tetragonal N4TiZr2 [I-42d] was studied in r2SCANh, where its net magnetic moment equals 0.00 μB/atom.
Within r2SCAN+rVV10, trigonal Ca2Cl2Te4Y3 [P-3m1] is found to have a density of 4.91 g/cm³, an energy above competing phases of 41 meV/atom, a cohesive energy of 4.67 eV/atom and a states at Fermi level of 0.40 per eV per atom.
Within a fit to the RPA's screening (on r2SCAN's bands), tetragonal NbO4Rh [I41md] is found to have an inverse range of the screening of 1.44 Å⁻¹.
Within r2SCAN+rVV10, orthorhombic Be3MgS4 [Pmn21] is found to have a volume of 16.2 Å³/atom.
tetragonal ordered Ga0.5Al0.5P [P-4m2] (carriers: electrons) was studied in PBEsol, with HSE06's band energies, where its electron mobility from full matrix elements, along the best axis equals 370 cm²/(V s), its electron mobility in the basal plane, where the crystal is tetragonal, trigonal or hexagonal equals 210 cm²/(V s), its electron mobility along c, where the crystal is tetragonal, trigonal or hexagonal equals 370 cm²/(V s), its weighted electron mobility, the mobility times the density-of-states mass to the power 3/2 equals 280 cm²/(V s), its momentum relaxation time of electrons equals 72 fs and its size of the Seebeck coefficient with 10¹⁸ electrons per cm³, by that model equals 450 μV/K.
Within r2SCAN meta-GGA, a (114) slab of tetragonal AsB3CuSr [I4/mmm] is found to have a surface energy of 1.13 J/m2.
The (10-1) surface of Sr2Mg2Sb3 [C2/m] was studied in r2SCAN+rVV10, where its surface energy equals 0.60 J/m2.
tetragonal N4RhSc6 [I4/mmm] was studied in r2SCAN meta-GGA, where its phonon-limited resistivity at 300 K along the best direction in r2SCAN equals 10.62 μΩ cm, its ratio of the highest to the lowest resistivity by direction in r2SCAN equals 26.04, its phonon-limited resistivity at 77 K by Ziman's formula in r2SCAN equals 1.21 μΩ cm, its rise of the phonon-limited resistivity with temperature at 300 K in r2SCAN equals 0.460 % per K, its Drude lifetime of the electrons at 300 K equals 29.0 fs and its plasma energy in r2SCAN equals 3.29 eV.
C15 Fe2Gd [Fd-3m] was studied in r2SCAN meta-GGA, where its density equals 8.88 g/cm³, its energy above competing phases equals 8 meV/atom, its cohesive energy equals 4.45 eV/atom and its states at Fermi level equals 0.85 per eV per atom.
Within r2SCAN meta-GGA, LiBe2AlSe4 [I-4] (temperature: 300) is found to have a lattice thermal conductivity along c at 300 K by the Boltzmann equation in r2SCAN of 23.37 W/(m K).
Within r2SCAN meta-GGA, CaErSe2 [P4/mmm] is found to have a bulk modulus of 72 GPa.
TlYO3 [P63cm] was studied in r2SCAN meta-GGA (remark: without LO-TO splitting), where its highest zone-center phonon frequency equals 586 cm-1.
When MoO3 (Pnma) is measured, the band gap is 2.9 eV (direct). Within r2SCAN meta-GGA, monoclinic MoO3 (molybdic anhydride) [P2/c] is found to have a calculated band gap of 2.22 eV.
cubic PdSi64 [P-43m] was studied in r2SCAN meta-GGA, where its lattice thermal conductivity along a at 300 K by the Boltzmann equation in r2SCAN equals 7.82 W/(m K), its lattice thermal conductivity along b at 300 K by the Boltzmann equation in r2SCAN equals 7.82 W/(m K), its lattice thermal conductivity along c at 300 K by the Boltzmann equation in r2SCAN equals 7.82 W/(m K), its free path beyond which half of the heat is carried at 300 K by the Boltzmann equation in r2SCAN equals 11.8 nm, its mean lattice thermal conductivity with one isotope of each element at 300 K by the Boltzmann equation in r2SCAN equals 7.98 W/(m K) and its share of the heat-carrying phonons' scattering that is by four-phonon collisions at 300 K by the Boltzmann equation in r2SCAN equals 7.0 %.
trigonal F2NbO2Tl [P31m] was studied in r2SCAN+rVV10, where its shear modulus equals 19 GPa and its Young's modulus equals 49 GPa.
Within vdW-DF-cx, trigonal TeS2 (tellurium disulfide) [P-3m1] (remark: with spin-orbit coupling) is found to have an energy above competing phases of 33 meV/atom.
Within r2SCAN+rVV10, cubic BiLa3O [Pm-3m] is found to have a volume of 25.7 Å³/atom.
Within r2SCAN+rVV10, D024 Pt3Zr [P63/mmc] is found to have a shear modulus of 113 GPa and a Young's modulus of 296 GPa.
Within r2SCAN+rVV10, chalcopyrite zinc tin nitride is found to have a volume of 13.4 Å³/atom.
hexagonal Ba3Ga2Ge4 [P-62m] was studied in r2SCAN meta-GGA, where its formation energy equals -0.63 eV/atom.
Within HSE06 hybrid DFT, BeB2CN4 [I-42m] (temperature: 300, grain: 20) is found to have a lattice thermal conductivity along c at 300 K by the Boltzmann equation in HSE06 of 625.14 W/(m K).
Within r2SCAN+U, CuBe4O5 [P42/mmc] is found to have a net magnetic moment of 0.00 μB/atom.
monoclinic O7Sc3Y2 [C2/m] was studied in r2SCAN meta-GGA, where its width of the clear window above the lowest plasmon equals 3.87 eV, its width of the hyperbolic range of photon energy equals 0.27 eV, its chroma C* equals 22, its lightness L* equals 33, its redness a* equals 21 and its yellowness b* equals 2.
Within r2SCAN meta-GGA, Cs2Hg2ZnSiSe6 [C2/c] is found to have a formation energy of -0.80 eV/atom.